Computed values

r2SCAN meta-GGA gives LaCe3Ac2N6 (C2/m) a Fermi-level density of states g(E_F) in the presence of SOC of 0.62 per eV per atom.

r2SCAN meta-GGA predicts that Al2Pd3Hf (P-3m1, No. 164) has a Fermi-level density of states g(E_F) in the presence of SOC of 0.40 per eV per atom.

r2SCAN+rVV10 predicts that HgCu2Rb3Cl9 (P-3m1, No. 164) has a Fermi-level density of states g(E_F) in the presence of SOC of 0.15 per eV per atom.

r2SCAN meta-GGA predicts that Au6NbHf (C2/m, No. 12) has a Fermi-level density of states g(E_F) in the presence of SOC of 0.52 per eV per atom.